Computed values

According to GGA-PBEsol, Nb₂CIn MAX phase has a formation energy per atom of -0.54 eV per atom.